First-principles data

compound & system & theory & remark & result \\
\hline
first transition state in the aqueous cleavage of the Si-H bond of Si-H at a corner of a ten-atom cage cut from silicon and capped with H, as on a (111) face (a cluster model of silicon) by water & 3 further explicit waters, in pure water, associative path; at this point: Si-O forms and 2 H transfers & ωB97M-V/SMD//B3LYP-D4 & - & Si-H Wiberg bond order (bond to the leaving group) 0.89; central Si atomic charge (IAO) 0.41 e; charge of the departing H atom in the intrinsic atomic orbital basis -0.15 e; WBI(Si–O, forming) 0.38 \\
third transition state in the aqueous oxidation of the Si-H bond of SiH2F-H by H2O2 & 3 further explicit waters, etchant at 1 mol/L, multistep oxidation; at this point: Si-O forms, H-O forms, Si-H breaks and O-O breaks & ωB97M-V/SMD//B3LYP-D4 & - & Si-H Wiberg bond order (bond to the leaving group) 0.63; central Si atomic charge (IAO) 1.20 e; charge of the departing H atom in the intrinsic atomic orbital basis -0.13 e; WBI(Si–O, forming) 0.06 \\
the second transition state in the aqueous cleavage of the Si-H bond of Si(OSiH3)(SiH3)(OH)-H (a cluster model of silicon with oxygen) by F⁻ & 3 further explicit waters, etchant at 1 mol/L, associative path; at this point: Si-H breaks and 2 H transfers & ωB97M-V/SMD//B3LYP-D4 & - & Si-H Wiberg bond order (bond to the leaving group) 0.16; central Si atomic charge (IAO) 1.50 e; charge of the departing H atom in the intrinsic atomic orbital basis -0.37 e \\
transition state in the aqueous oxidation of the Si-H bond of SiH(GeH3)2-H (a cluster model of SiGe) by peracetic acid & 3 further explicit waters, etchant at 1 mol/L, one-step oxidation; at this point: Si-O forms, H-O forms, Si-H breaks, O-O breaks and 2 H transfers & ωB97M-V/SMD//B3LYP-D4 & probably too high, as this functional overestimates saddles with a long O-O bond & Si-H Wiberg bond order (bond to the leaving group) 0.62; central Si atomic charge (IAO) 0.33 e; charge of the departing H atom in the intrinsic atomic orbital basis 0.00 e; WBI(Si–O, forming) 0.12 \\
first transition state in the aqueous cleavage of the Si-H bond of SiH(SiH3)2-H (a cluster model of silicon) by HF with acetic acid & 3 further explicit waters, etchant at 1 mol/L, its parts already together, associative path; at this point: Si-F forms and 3 H transfers & ωB97M-V/SMD//B3LYP-D4 & - & Si-H Wiberg bond order (bond to the leaving group) 0.73; central Si atomic charge (IAO) 0.41 e; charge of the departing H atom in the intrinsic atomic orbital basis -0.28 e; WBI(Si–F, forming) 0.25 \\
second transition state in the aqueous cleavage of the Si-H bond of SiHF2-H by OH⁻ & 3 further explicit waters, etchant at 1 mol/L, associative path; at this point: Si-H breaks & ωB97M-V/SMD//B3LYP-D4 & - & Si-H Wiberg bond order (bond to the leaving group) 0.13; central Si atomic charge (IAO) 1.74 e; charge of the departing H atom in the intrinsic atomic orbital basis -0.56 e \\
second transition state in the aqueous cleavage of the Si-H bond of SiH3-H by F⁻ & 3 further explicit waters, etchant at 1 mol/L, associative path; at this point: Si-H breaks and H transfer & ωB97M-V/SMD//B3LYP-D4 & - & Si-H Wiberg bond order (bond to the leaving group) 0.23; central Si atomic charge (IAO) 0.98 e; charge of the departing H atom in the intrinsic atomic orbital basis -0.23 e \\
second transition state in the aqueous cleavage of the Si-H bond of SiHF2-H by HF2⁻ & 3 further explicit waters, etchant at 1 mol/L, associative path; at this point: Si-F forms and H transfer & ωB97M-V/SMD//B3LYP-D4 & - & Si-H Wiberg bond order (bond to the leaving group) 0.79; central Si atomic charge (IAO) 1.49 e; charge of the departing H atom in the intrinsic atomic orbital basis -0.29 e; WBI(Si–F, forming) 0.20 \\